Calculated properties

The (100) surface of Fe2Co4Ni (space group C2/m) (9.9 Å film) was studied in DFT (PBEsol), where its calculated energy band gap equals 0.0 eV.

When Ti (P63/mmc) is measured, the work function is 4.3 eV (typical literature value). Within DFT (PBEsol), a hcp Ti(11-20) slab (10.3 Å slab) is found to have a work function Φ of 3.3 eV.

When Al0.4Ga0.6Sb (alloy, F-43m) is measured, the band gap is 1.16 eV (300 K, cast ingot, p-type 8.6e17 to 2.8e18 cm-3, optical). The point defect Mg_{Ga} (site 1 of 3) in Ga3Al2Sb5 (gallium aluminum antimonide) (space group #8) (11.1% Mg doping) was studied in mBJ, where its calculated largest energy gap near the Fermi level equals 1.135 eV and its calculated highest occupied to lowest unoccupied eigenvalue gap equals 0.000 eV.

an AlHfN2F(11-20) slab (space group #187) (11.6 Å slab) was studied in PBE0@PBE, where its calculated energy band gap equals 2.4 eV.

The (110) surface of FePt2Ni (space group Pmmm) (8.6 Å film) was studied in DFT (PBEsol), where its DOS within ~0.2 eV of E_F equals 1.111 states/eV per atom, its spin polarisation of the electronic states near the Fermi level equals -46.36 % and its maximum local spin moment equals 3.093 μ_B.

Within DFT (PBE), the (11-20) surface of Al2PAs (space group R3m) (9.9 Å film) is found to have a mean nearest-neighbour (NN) spacing of 2.394 Å, a separation of the film's two opposite outermost atomic planes of 8.589 Å and a shortest interatomic distance of 2.325 Å.

a L10 NiZn(110) slab (space group #123) (7.7 Å slab) was studied in DFT (PBEsol), where its DOS within ~0.2 eV of E_F equals 0.523 states/eV per atom.

A (010)-oriented surface of CaZn3Se4 (calcium zinc selenide) (space group #38) (15.2 Å slab) was studied in DFT (PBE), where its work function Φ equals 4.6 eV.